{"formula": "Ge2Ni2Pd", "sg": "P1", "case": "In_Pd center (12-fold site), 1 in every 6 substituted", "xc": "PBEsol", "density of states within about 0.4 eV of the Fermi level [states/eV per atom]": 0.442}